Computed values

When F2 H8 N1 P1 (space group F4̄3m, cubic) is calculated with QSGW, the calculated bandgap energy is 10.44 eV.
When Ag1 I6 In1 Na1 Y1 (space group R3, rhombohedral) ((0001) biaxial strain, ε = -2%) is calculated with GGA-PBEsol, the calculated bandgap energy is 2.16 eV.
When F6 Pd1 Pt1 (space group R3̄, rhombohedral) is calculated with GGA-PBEsol, the calculated bandgap energy is 0.00 eV.
We ran SOGGA on In2 Te1 (space group C2/m, monoclinic) ((001) biaxial strain, ε∥ = -4.5%, ε⊥ = 0) and found that its calculated bandgap energy is 0.00 eV.